Computed values

Compound; Space group; Case; Theory; Fraction of the mode's kinetic energy on one O atom 1.55 Å from the defect P atom; Fraction of the mode's kinetic energy on one O atom 1.58 Å from the defect P atom; Fraction of the mode's kinetic energy on one O atom 1.59 Å from the defect P atom; KE(defect P)/KE(mode); Fraction of the mode's kinetic energy on one O atom 1.48 Å from the defect P atom; Kinetic energy fraction of the mode localized on a Ge atom near the defect
alpha-quartz GeO2; P3121; (P_Ge–V_O) defect complex, charge -1, C1 symmetry, local vibrational mode: the 6th highest of 7, mostly of atoms other than the defect's P, in a phonon gap; r²SCAN; 0.36; 0.20; 0.18; 0.05; 0.03; 0.03